Calculated properties

Crystal & Space group & System & Theory & Remark & Result \\
\hline
gaseous AlH(SiH2CH3)(CH3) & - & - & ωB97X-D3(BJ) & - & μ 1.37 D \\
α-quartz SiO2(10-10) with 7.6 vicinal silanols per nm² & - & etch step (*O)3Si(OH) + HF(g) + NH3(g) → (*O)2SiF(OH) + *OH + NH3(g) (HF breaking the Si-O back bond, with NH3 as the proton's relay), periodic slab with a lateral area of 1.31 nm² & HSE06-D3(BJ)//r2SCAN+rVV10 with a CCSD(T) cluster correction & r2SCAN+rVV10 missed its lab check on barriers; a better way to the gas may need less & overall reaction barrier, taken as the greatest climb from any state to a later one on the energy profile including desorption 1.64 eV \\
elementary step CHCHCCHC* + O* → CCHCCHC* + OH* on Rh(111) & - & - & RPBE//rev-vdW-DF2 & not checked against measurements & ΔE_rxn (species adsorbed separately) 0.64 eV \\
ruthenium & P6_3/mmc & free-standing (0001) slab, 0.64 nm thick,, 3-atomic-layer film with current flowing along [1-100] at 300 K & RPBE on rescaled r2SCAN geometries & not checked against measurements & conductance per unit width in the ballistic limit 13.1 G₀/nm; Sharvin conductance per unit area 1.57 ×10¹⁵ S/m²; bulk-normalized ballistic conductance per area 1.13; ratio of electrical conductivity to that of the bulk for a common constant relaxation time 0.959 \\
gaseous TaI2⁻ & - & triplet, anion of: tantalum diiodide & r2SCAN-D4//ωB97X-D3(BJ) & a ground state's spin is unsure & electronic energy of the quintet relative to the triplet -0.16 eV \\
copper dialuminide & I4/mcm & free-standing (110) slab, 1.41 nm thick,, 13-layer slab, Al-terminated on both sides, outermost Al–Al interlayer spacing 1.35 Å before relaxation & r²SCAN & - & relaxed interlayer distance between layers 1 and 2 from the top 1.264 Å; relaxed interlayer distance between layers 2 and 3 from the top 0.866 Å; relaxed interlayer distance between layers 3 and 4 from the top 0.702 Å \\
non-crystalline InGaZnO4 formed by cooling at 270 kelvin per picosecond & - & O atom (bonded to 3 In; to 3 In and 1 Zn without the defect; 3.34 Å from the defect) at interstitial H (charge +1; as a hydroxyl; nearest metals Ga at 2.5 Å, In at 2.7 Å, Zn at 3.0 Å, In at 3.2 Å and Ga at 3.6 Å) & r²SCAN & such values missed their lab check; a learned potential made the glass & ¹⁷O quadrupolar coupling constant C_Q 3.25 MHz; electric-field-gradient (EFG) asymmetry η 0.63 \\
the reaction PhEt* → cyclo[C(CHCH3)CHCHCHCHCH]* + H* on Mo(321) & - & PhEt: ethylbenzene & rev-vdW-DF2 & - & length of the breaking C-H bond in the transition state 1.44 Å; ν_imag of the transition state (magnitude, slab frozen) 848 cm⁻¹; net QTAIM charge on the adsorbate in the transition state -1.09 e; ΔZPE‡ (forward) -0.11 eV \\
bare Ta(110) & - & ordered monolayer of the phosphonic acid C18H39O3P (R-PO(OH)2 → RPO3H* + ½ H2, R = octadecyl), 4.35 molecules per nm², 1 per cell & optB88-vdW on rev-vdW-DF2 geometries & not checked against measurements & monolayer formation energy per molecule from the uncoated substrate and the vapor (negative values favorable) -5.25 eV \\
amorphous Al2O3 with 7.2 OH per nm² & - & reaction O-H* + MoO2Cl2 → O-MoO2Cl* + HCl at a full inhibitor layer of 1,2-ethanedithiol (bound by ethanedithiol + OH* → C2H5S2* + H2O; 2.7 per nm²), less one molecule per cell,, 1.11 nm² cell & r2SCAN+rVV10 & one patch of a glass that a learned potential made; the slab has a lower form & TS bond length of the reacting H–Cl pair 1.84 Å; TS bond length of the reacting Mo–O pair 1.97 Å; TS bond length of the reacting O–H pair 1.04 Å; TS bond length of the reacting Mo–Cl pair 2.69 Å \\
CoAl(110) slab with Al/Co termination carrying adsorbed Al(acac)I2 & - & acac: acetylacetonate & r2SCAN+rVV10//rev-vdW-DF2 & the same calculation in rev-vdW-DF2 missed its lab check; an adsorbate has partly split; some starts fell apart, so it may be short-lived; the slab's lower magnetic state isn't used & adsorption energy E_ads (negative = bound) -3.74 eV; formation energy relative to Al(s), CH4(g), H2O(g), HI(g) and H2(g) -1.87 eV \\
amorphous In-Ga-Zn oxide (In:Ga:Zn = 4:2:3) & - & In atom (bonded to 5 O; 3.59 Å from the defect) at an O vacancy holding one H (charge +1; as H on metal; the missing O was bonded to 2 In and 1 Zn; nearest metals In at 2.0 Å, Zn at 2.1 Å, In at 2.1 Å, Ga at 3.5 Å and In at 3.5 Å) & r²SCAN & such values missed their lab check, which had only other elements; a learned potential made the glass & ¹¹⁵In quadrupole coupling C_Q (eQV_zz/h) -162 MHz; electric-field-gradient (EFG) asymmetry η 0.59 \\
MoSe2 (2H polytype, P63/mmc) containing 3.2×10²⁰ V atoms per cm³ on 2% of its Mo lattice sites & - & layered bulk crystal, periodic neutral dopants, pristine r2SCAN+rVV10 cell, no SOC & LAK on r2SCAN+rVV10 geometries & not checked against measurements & penetration of the Fermi level into the valence band 0.155 eV; conduction band edge energy measured from the Fermi level 1.187 eV \\
m-zirconia & - & Pt(Zr), energetically preferred configuration in each charge state & HSE06 & the supercell may bias an open shell's anisotropy; not checked against measurements & ΔE_f (q = +1, E_F = E_VBM) at a hydrostatic volume change ΔV/V_0 = -1.5% 7 meV; ΔE_f (q = +1, E_F = E_VBM) at a hydrostatic volume change ΔV/V_0 = +1.5% -14 meV; change in defect formation energy at -2% biaxial strain in the (001) plane for charge state +1, with the Fermi level at the VBM -363 meV; change in defect formation energy at +2% biaxial strain in the (001) plane for charge state +1, with the Fermi level at the VBM 218 meV; formation energy relative to the unstrained crystal at -1% strain under [100] uniaxial stress, charge +1, Fermi energy at the valence band edge -20 meV; formation energy relative to the unstrained crystal at +1% strain under [100] uniaxial stress, charge +1, Fermi energy at the valence band edge 18 meV \\
CO on N's site in free-standing monolayer h-BN & - & - & r2SCAN+rVV10 & depends on the cell's size; not checked against measurements & formation energy when neutral (from graphite, O2 gas and N2 gas) 3.14 eV \\
otherwise bare GaAs(110) & - & reaction CH3* + H* → CH4(g) (recombinative desorption) at two top atoms that surface each other across a trough (Ga-CH3 and As-H), 1.35 nm² slab cell & r2SCAN+rVV10 & - & ZPE correction to the barrier -0.07 eV; zero-point vibrational contribution to the energy of reaction to the separated products 0.04 eV \\
aqueous cleavage of the B-N bond of B(NH2)(OH)-NHB(NH2)2 (a cluster model of boron nitride) by HF with H3O⁺ & - & with 3 extra water molecules treated explicitly, 1 mol L⁻¹ preassembled etchant, via an associative pathway & LC-ωPBE-D3(BJ)/SMD//B3LYP-D4 & this method missed its lab check; no saddle was found, so a constrained structure stands in for it & Gibbs energy ΔG of the B–N bond-breaking transition state TS3 at 25 °C referenced to infinitely separated reactants -9.3 kJ mol⁻¹ \\
amorphous RuO2 film on Ru(0001) bearing 3.8 OH/nm² (model of the native oxide on Ru) & - & reaction [C2H3O2]* + HfCl4 → Cl* + [C2H3O2]HfCl3* at a full inhibitor layer of acetic acid (bound by AcOH + OH* → C2H3O2* + H2O; 3.8 per nm²), lateral cell area: 1.57 nm² & r2SCAN+rVV10 & not checked against measurements; one patch of a glass that a learned potential made; other bonds change too & E(adsorbed products) − E(separated reactants) -0.40 eV \\
gaseous SeMe(SiH3)⁻ & - & doublet, in loosely held pieces, anion of: methyl(silyl)selenium & ωB97X-D3(BJ) & - & d(Se–C) 3.479 Å; d(Se–Si) 2.184 Å \\
the aqueous cleavage of the Si-O bond of Si(OH)2(O⁻)-OSiH3 (a cluster model of SiO2 in an alkali) by HF with H3O⁺ & - & 3 further explicit waters, etchant at 1 mol/L, its parts already together, associative path & LC-ωPBE-D3(BJ)/SMD//B3LYP-D4 & this method missed its lab check; the change with temperature is unreliable & log10 k (Eyring, per bond, k in s⁻¹, 80 °C, 1 M preassociated etchant) 7.5 \\
OH-covered Al/Ir-terminated IrAl(110) & - & simulation cell of 1.02 nm² in the surface plane & r2SCAN+rVV10//rev-vdW-DF2 & not checked against measurements; the surface itself rearranges & E_form per adsorbate (mean, 11.7 nm⁻², reference states H2O(g), H2(g)) -0.73 eV; E_form per adsorbate (mean, 13.7 nm⁻², reference states H2O(g), H2(g)) -0.69 eV; E_form per adsorbate (mean, 15.6 nm⁻², reference states H2O(g), H2(g)) -0.64 eV \\
surface reaction PF* → F* + P* on the Si-terminated MnP-type RhSi(011) surface (axes b < a < c) & - & - & optB88-vdW//rev-vdW-DF2 & the same calculation in rev-vdW-DF2 missed its lab check & intrinsic activation energy of the surface step, from the adsorbed reactant 0.36 eV \\
reaction of the MoO3 model cluster MoO2(OH)-OMoO2OH with two molecules of HF in water that breaks the Mo–O bond & - & 1 M pre-complexed etchant, +3 explicit H2O, new metal-ligand bond forms first & r2SCAN-D4/SMD//B3LYP-D4 & this method missed its lab check; includes the metal's uptake of water; the metal may hold too few waters; forms with a further bridge, which can be much lower, were left out & Gibbs energy ΔG at 25 °C of the third intermediate referenced to the separated reactants (uncleaved bond, new ligand other than water at the metal centre) -24.1 kJ mol⁻¹; ΔG(separated reactants → product complex) at 25 °C -3.4 kJ mol⁻¹ \\
dissociative electron attachment to gas-phase GeF2Cl2 yielding GeF2Cl⁻ + Cl & - & - & ωB97M-V//ωB97X-D3(BJ) & not checked against measurements & thermochemical reaction threshold ΔE(0 K) 0.05 eV \\
amorphous In-Zn oxide (In:Zn = 1:1) & - & O atom (bonded to 3 In and 1 Zn; 2.51 Å from the defect) at interstitial H (charge -1; as a hydroxyl; nearest metals In at 2.6 Å, In at 2.6 Å, Zn at 2.7 Å, In at 2.7 Å and In at 2.9 Å) & HSE06 on r2SCAN geometries & such values missed their lab check; a learned potential made the glass; it may ionize in a larger cell; metals trap two of the electrons, and in HSE06 such forms are almost never as stable as charge +1 & ¹⁷O quadrupolar coupling constant C_Q 2.72 MHz \\
clean W(110) surface & - & bis(ethylcyclopentadienyl)ruthenium adsorbed on a full inhibitor layer of butanethiol (bound by BuSH → C4H9* + S* + ½ H2; 2.7 per nm²), lateral cell area: 1.48 nm² & transition-state theory on rev-vdW-DF2//r2SCAN+rVV10 & not checked against measurements; with estimated vibrations & Arrhenius activation energy of molecular desorption at 250 °C 0.71 eV; log10 of the molecular desorption rate constant in s⁻¹ at 150 °C 9.8; log10 of the molecular desorption rate constant in s⁻¹ at 250 °C 11.4; log10 of the molecular desorption rate constant in s⁻¹ at 350 °C 12.5 \\
amorphous phase of In-Ga-Zn-O with 3:2:1 cation stoichiometry & - & In atom (with a share of the trapped electrons; neighbours O at 2.21, 2.25, 2.33 and 2.35 Å; nearest metal Ga at 3.17 Å; 1.75 Å from the defect) at an O vacancy (charge 0; the missing O was bonded to 2 In and 1 Ga; nearest metals In at 1.8 Å, In at 2.3 Å, Ga at 2.6 Å, Ga at 3.0 Å and Ga at 3.3 Å) & HSE06 ΔSCF on r2SCAN geometries & not checked against measurements; a learned potential made the glass; it may ionize in a larger cell & In 3d core-level shift (CLS) from the mean In binding energy in the pristine film -1.20 eV \\
Ce-doped polar orthorhombic ZrO2 (Pca2₁) with Ce on 18.8% of cation sites & - & unstressed, disorder represented by a single Zr26Ce6O64 quasirandom cell & r²SCAN & not checked against measurements & ε_∞ (mean) 5.40 \\
gas-phase dissociative electron attachment e⁻ + EtCOOH → CH3CHC(O)OH + H⁻ & - & parent molecule: propionic acid & r2SCAN-D4//ωB97X-D3(BJ) & not checked against measurements & thermochemical reaction threshold ΔE(0 K) 3.00 eV \\
an extra Cu atom in amorphous AlN & - & Fermi level at mid-gap & r²SCAN & not checked against measurements; a learned potential made the glass & energetically favoured charge state 1 e \\
the aqueous conversion of [NbO(C4H4O6)(OH)2]⁻ (distorted octahedral, singlet, ligand bound by 1 alcohol OH and 2 carboxyl O, protonated at alcohol O and coordinated alcohol O) to [NbO(C4H4O6)(OH)2]⁻ (octahedral, singlet, ligand bound by 1 alcohol O and 2 carboxyl O, protonated at alcohol O and carboxyl O) & - & ligand, in any protonation state: L-tartrate & r2SCAN-D4/SMD//B3LYP-D4 with no outer waters & not checked against measurements & Gibbs energy change under standard-state conditions at 25 °C -4.1 kJ mol⁻¹ \\
atomic Cl adsorbed on the clean GaN(10-10) surface & - & adsorbate surface density 1.01 × 10¹⁸ m⁻² & r2SCAN+rVV10 & - & E_def,surf 0.78 eV; adsorbate-slab interaction energy, excluding deformation energies -3.73 eV; nonlocal vdW term of the adsorption energy -0.11 eV; ΔZPE_ads 0.03 eV; maximum adsorbate vibrational wavenumber (harmonic approximation) 400 cm⁻¹ \\